{"compound": "4H-Ge", "system": "8 GPa", "method": "DFT (PBE)", "enthalpy referenced to the diamond-type (A4) structure [meV per atom]": 12.04}